Computed values

Crystal & Symmetry & Method & Calculated intrusion of empty surface bands into the bulk gap [eV] & Calculated intrusion of filled surface bands into the bulk gap [eV] & Calculated energy range of the band gap covered by surface states [eV] \\
\hline
ordered Mg0.5Hg0.5O & R-3m & a search for surface states (r²SCAN) & 0.00 & 0.00 & 0.00 \\